Computed values

Within CCSD(T)//ωB97X-D3(BJ), the gas-phase ion-pair formation e⁻ + AlH2(SiMe3) → AlH2⁻ + SiMe3⁺ + e⁻ (remark: not checked against measurements) is found to have a thermochemical threshold at 0 K of 8.09 eV.
the gas-phase dissociative electron attachment e⁻ + SnH3Et → SnH2Et⁻ + H was studied in ωB97M-V//ωB97X-D3(BJ) (remark: not checked against measurements), where its thermochemical threshold at 0 K equals 1.47 eV.